| Crystal | Symmetry | Method | Result |
|---|---|---|---|
| V6NiGa | Pm-3 | r2SCAN | elastic constant C11 355 GPa; elastic constant C12 114 GPa; elastic constant C44 77.1 GPa |
| KIn2AlCl6 | P-3m1 | HSE06 | theoretical minimum direct band gap 4.52 eV; theoretical band gap in the presence of spin-orbit coupling 4.49 eV |